DFT results

Crystal & Case & Functional & Wiberg bond order from Al to the ligand's phenolic O & Al–OH Wiberg bond index & Lowest Al–O(H2O) WBI & max Wiberg BO for Al–aqua bonds \\
\hline
[Al(C$_{6}$H$_{4}$O$_{2}$)(OH)(H$_{2}$O)$_{3}$] in water & octahedral, singlet, ligand bound by 2 phenolic O; ligand, in any protonation state: catecholate & ωB97M-V/SMD//B3LYP-D4 with no outer waters & 0.46 & 0.57 & 0.29 & 0.31 \\